Simulation summary

With r²SCAN, we obtain for CeFe2Si2 [I4/mmm, #139] an unscreened free-electron (Drude) plasma energy of 2.04 eV, a lowest unscreened intraband plasma energy over electric-field directions of 1.91 eV, an energy of the lowest plasmon mode of 15.88 eV, a total solar absorptance of an opaque surface of 46 %, a daylight transmittance of a 10 nm film of 29 % and a spectral width of the indefinite-permittivity range of 0.00 eV.

Calculations on BaAu2Zn6 [P4/mmm] with r²SCAN yield an unscreened free-electron (Drude) plasma energy of 6.48 eV, a lowest unscreened intraband plasma energy over electric-field directions of 4.78 eV, an energy of the lowest plasmon mode of 10.04 eV, a localised surface plasmon Q factor (−ε1/ε2) for 633 nm light of 0.88, a total solar absorptance of an opaque surface of 24 % and a daylight transmittance of a 10 nm film of 18 %.

With r²SCAN, we obtain for Mg4IrZn [I4/mcm, #140] an unscreened free-electron (Drude) plasma energy of 5.71 eV, a lowest unscreened intraband plasma energy over electric-field directions of 5.07 eV, an energy of the lowest plasmon mode of 12.05 eV, a localised surface plasmon Q factor (−ε1/ε2) for 633 nm light of 0.56, a total solar absorptance of an opaque surface of 32 % and a daylight transmittance of a 10 nm film of 31 %.

Calculations on LuCu4Al [Cmmm] with r²SCAN yield an unscreened free-electron (Drude) plasma energy of 6.54 eV, a lowest unscreened intraband plasma energy over electric-field directions of 5.85 eV, an energy of the lowest plasmon mode of 14.08 eV, a localised surface plasmon Q factor (−ε1/ε2) for 633 nm light of 1.7, a total solar absorptance of an opaque surface of 27 % and a daylight transmittance of a 10 nm film of 47 %.

Calculations on Ca2Pd4SnSb3 [P-4m2, #115] with r²SCAN yield an unscreened free-electron (Drude) plasma energy of 4.83 eV, a lowest unscreened intraband plasma energy over electric-field directions of 4.55 eV, an energy of the lowest plasmon mode of 13.27 eV, a localised surface plasmon Q factor (−ε1/ε2) for 633 nm light of 0.87, a total solar absorptance of an opaque surface of 39 % and a daylight transmittance of a 10 nm film of 54 %.

With r²SCAN, we obtain for Mg2WRh3 [P4/mmm, #123] an unscreened free-electron (Drude) plasma energy of 5.94 eV, a lowest unscreened intraband plasma energy over electric-field directions of 5.60 eV, an energy of the lowest plasmon mode of 12.72 eV, a localised surface plasmon Q factor (−ε1/ε2) for 633 nm light of 0.37, a total solar absorptance of an opaque surface of 36 % and a daylight transmittance of a 10 nm film of 23 %.

With r²SCAN, we obtain for La6AgAu5 [Immm, #71] an unscreened free-electron (Drude) plasma energy of 4.62 eV, a lowest unscreened intraband plasma energy over electric-field directions of 4.51 eV, an energy of the lowest plasmon mode of 10.50 eV, a localised surface plasmon Q factor (−ε1/ε2) for 633 nm light of 0.25, a total solar absorptance of an opaque surface of 38 % and a daylight transmittance of a 10 nm film of 34 %.

With r2SCAN+U, we obtain for Sr3TiNb2O9 [P-3m1] an unscreened free-electron (Drude) plasma energy of 3.95 eV, an energy of the lowest plasmon mode of 1.91 eV, an optical transparency window width ΔE above the plasmon of 2.75 eV and a mean imaginary part of the interband dielectric function from 800 to 2500 nm of 0.42.

Calculations on TbRh2Si2 [I4/mmm] with r²SCAN yield an unscreened free-electron (Drude) plasma energy of 4.36 eV, a lowest unscreened intraband plasma energy over electric-field directions of 3.75 eV, an energy of the lowest plasmon mode of 16.96 eV, a localised surface plasmon Q factor (−ε1/ε2) for 633 nm light of 0.14, a total solar absorptance of an opaque surface of 42 % and a daylight transmittance of a 10 nm film of 30 %.

Calculations on SrCu3Ru4O12 [Im-3] with r²SCAN yield an unscreened free-electron (Drude) plasma energy of 2.28 eV, a total solar absorptance of an opaque surface of 65 %, a daylight transmittance of a 10 nm film of 56 % and a mean imaginary part of the interband dielectric function from 800 to 2500 nm of 9.7.

Calculations on TaNb6Sn [Pm-3] with r²SCAN yield an unscreened free-electron (Drude) plasma energy of 2.75 eV, an energy of the lowest plasmon mode of 20.26 eV, a localised surface plasmon Q factor (−ε1/ε2) for 633 nm light of 0.15, a total solar absorptance of an opaque surface of 34 %, a daylight transmittance of a 10 nm film of 17 % and a mean imaginary part of the interband dielectric function from 800 to 2500 nm of 73.

With r²SCAN, we obtain for CoRhAl2 [P4/mmm, #123] an unscreened free-electron (Drude) plasma energy of 4.01 eV, a lowest unscreened intraband plasma energy over electric-field directions of 3.38 eV, an energy of the lowest plasmon mode of 20.31 eV, a total solar absorptance of an opaque surface of 46 %, a daylight transmittance of a 10 nm film of 32 % and a spectral width of the indefinite-permittivity range of 0.00 eV.

With r²SCAN, we obtain for Ag4Al3 [Cm] an unscreened free-electron (Drude) plasma energy of 6.42 eV, a lowest unscreened intraband plasma energy over electric-field directions of 5.51 eV, an energy of the lowest plasmon mode of 10.00 eV, a localised surface plasmon Q factor (−ε1/ε2) for 633 nm light of 1.0, a total solar absorptance of an opaque surface of 22 % and a daylight transmittance of a 10 nm film of 20 %.

With r²SCAN, we obtain for CaAgSn3 [Cmmm, #65] an unscreened free-electron (Drude) plasma energy of 4.54 eV, a lowest unscreened intraband plasma energy over electric-field directions of 2.66 eV, an energy of the lowest plasmon mode of 12.33 eV, a localised surface plasmon Q factor (−ε1/ε2) for 633 nm light of 0.31, a total solar absorptance of an opaque surface of 34 % and a daylight transmittance of a 10 nm film of 24 %.

Calculations on Ta2RhPt [I4/mmm, #139] with r²SCAN yield an unscreened free-electron (Drude) plasma energy of 6.94 eV, a lowest unscreened intraband plasma energy over electric-field directions of 6.84 eV, an energy of the lowest plasmon mode of 14.07 eV, a total solar absorptance of an opaque surface of 37 %, a daylight transmittance of a 10 nm film of 14 % and a spectral width of the indefinite-permittivity range of 0.00 eV.

With r²SCAN, we obtain for Sc2RhZn [Fm-3m, #225] an unscreened free-electron (Drude) plasma energy of 5.38 eV, an energy of the lowest plasmon mode of 13.41 eV, a localised surface plasmon Q factor (−ε1/ε2) for 633 nm light of 0.07, a total solar absorptance of an opaque surface of 42 %, a daylight transmittance of a 10 nm film of 49 % and a mean imaginary part of the interband dielectric function from 800 to 2500 nm of 25.

Calculations on Y6GaP2S3 [C2/m] with r²SCAN yield an unscreened free-electron (Drude) plasma energy of 3.24 eV, a lowest unscreened intraband plasma energy over electric-field directions of 3.06 eV, an energy of the lowest plasmon mode of 16.78 eV, a total solar absorptance of an opaque surface of 59 %, a daylight transmittance of a 10 nm film of 56 % and a spectral width of the indefinite-permittivity range of 0.00 eV.

Calculations on MgPt5Ga [P4/mmm, #123] with r²SCAN yield an unscreened free-electron (Drude) plasma energy of 5.81 eV, a lowest unscreened intraband plasma energy over electric-field directions of 5.75 eV, an energy of the lowest plasmon mode of 21.23 eV, a localised surface plasmon Q factor (−ε1/ε2) for 633 nm light of 0.30, a total solar absorptance of an opaque surface of 33 % and a daylight transmittance of a 10 nm film of 21 %.

With r²SCAN, we obtain for VIrAl2 [P4/mmm] an unscreened free-electron (Drude) plasma energy of 2.75 eV, a lowest unscreened intraband plasma energy over electric-field directions of 2.04 eV, an energy of the lowest plasmon mode of 21.66 eV, a total solar absorptance of an opaque surface of 47 %, a daylight transmittance of a 10 nm film of 21 % and a spectral width of the indefinite-permittivity range of 0.04 eV.

With r2SCAN+rVV10, we obtain for Ba4In6Bi7 [Im-3m, #229] an unscreened free-electron (Drude) plasma energy of 2.97 eV, an energy of the lowest plasmon mode of 10.63 eV, a localised surface plasmon Q factor (−ε1/ε2) for 633 nm light of 0.17, a total solar absorptance of an opaque surface of 36 %, a daylight transmittance of a 10 nm film of 20 % and a mean imaginary part of the interband dielectric function from 800 to 2500 nm of 51.

With r²SCAN, we obtain for Ba3Au2In [P4/mmm, #123] an unscreened free-electron (Drude) plasma energy of 3.92 eV, a lowest unscreened intraband plasma energy over electric-field directions of 3.36 eV, an energy of the lowest plasmon mode of 8.66 eV, a localised surface plasmon Q factor (−ε1/ε2) for 633 nm light of 0.49, a total solar absorptance of an opaque surface of 41 % and a daylight transmittance of a 10 nm film of 45 %.

With r2SCAN+rVV10, we obtain for Y6Sn2SbTe3 [C2/m, #12] an unscreened free-electron (Drude) plasma energy of 3.04 eV, a lowest unscreened intraband plasma energy over electric-field directions of 2.93 eV, an energy of the lowest plasmon mode of 0.70 eV, an optical transparency window width ΔE above the plasmon of 0.00 eV, a total solar absorptance of an opaque surface of 62 % and a daylight transmittance of a 10 nm film of 39 %.

With r²SCAN, we obtain for HfZn2Al3 [Cmmm, #65] an unscreened free-electron (Drude) plasma energy of 5.00 eV, a lowest unscreened intraband plasma energy over electric-field directions of 4.57 eV, an energy of the lowest plasmon mode of 15.99 eV, a total solar absorptance of an opaque surface of 39 %, a daylight transmittance of a 10 nm film of 12 % and a spectral width of the indefinite-permittivity range of 0.00 eV.

With r²SCAN, we obtain for Ag2AuIn [I-4m2, #119] an unscreened free-electron (Drude) plasma energy of 8.62 eV, a lowest unscreened intraband plasma energy over electric-field directions of 8.39 eV, a localised surface plasmon Q factor (−ε1/ε2) for 633 nm light of 1.2, a total solar absorptance of an opaque surface of 20 %, a daylight transmittance of a 10 nm film of 31 % and a spectral width of the indefinite-permittivity range of 0.00 eV.